## α-cristobalite SiO2(101) surface with 2.4 OSi(CH3)3 and 2.4 OH groups per nm², Zr atom (in a molecule with no bond to the surface; bonded to 4 N) of intact adsorbed Zr(NEtMe)4, adsorbate coverage of 0.61 per nm²
r2SCAN ΔSCF on r2SCAN+rVV10 geometries results
remark: not checked against measurements; one of several forms of this termination; less sure for a transition metal in a compound
core-level Zr 3d5/2 binding-energy shift (relative to Zr bonded to 4 N in gaseous Zr(NEtMe)4): -0.60 eV
initial-state part of the Zr 3d5/2 shift (relative to Zr bonded to 4 N in gaseous Zr(NEtMe)4): -0.04 eV
final-state (screening) part of the Zr 3d5/2 shift (relative to Zr bonded to 4 N in gaseous Zr(NEtMe)4): -0.56 eV